Computed values

AuSiY (P6₃mc), (112̄0) facet, film thickness 4.3 Å by hybrid DFT (HSE06) -> electron affinity 3.59 eV
GeSn (P6₃mc), (101̄0) facet, 11.2 Å slab, dangling bonds saturated with H by HSE12s (remark: doubtful: this k-mesh is coarse for a metal) -> electron affinity 3.74 eV
Br₄I₂K₂Te (C2/m), (001) facet, film thickness 6.4 Å by DFT-PBEsol -> electron affinity 3.99 eV
Be₂CaP₂ (P3̄m1), (101̄1) facet, film thickness 8.7 Å by WC -> electron affinity 2.85 eV
Mn2HfWO8 (Cmmm), (010) surface, 10.5 Å film by DFT (r2SCAN) (remark: not the ground state) -> electron affinity 5.62 eV
Cl₆Na₂Pd (R3̄), two-dimensional (2D) nanosheet, layer count 4 by DFT (LDA) -> electron affinity 6.27 eV
CdIn₄P₄Se (R3m), (112̄0) facet, film thickness 6.3 Å by hybrid DFT (HSE06) -> electron affinity 4.29 eV
Al₃As₃Ga₂Sb₂ (I4̄m2), (100) facet, film thickness 6.2 Å by DFT (r2SCAN) -> electron affinity 4.86 eV
As₂SiSr (I4̄2d), (110) facet, film thickness 12.6 Å by PBEsol+D3(BJ) -> electron affinity 3.07 eV
BrHK₂O (P2₁/m), (100) facet, film thickness 6.3 Å by HISS+SOC -> electron affinity 0.82 eV
CdF₂ (P4₂/mnm), (110) facet, film thickness 7.2 Å by DFT (r2SCAN) -> electron affinity 5.20 eV; vs measured: CdF2 (fluorite, Fm-3m): electron affinity 4 eV (single crystal, photoemission yield)
CdO, slab model of the (110) surface, thickness ~11 Å, Zn replacing the outermost Cd atoms by DFT-PBEsol -> electron affinity 5.32 eV